Simulation summary

CdBa4O5 in I4/m, in the Ba4SrO5 lattice; rSCAN; m_e*: 0.41 m_e
CdSiN2 in I-42d, -1.2% biaxial strain in the (001) plane; HSE06; m_e*: 0.34 m_e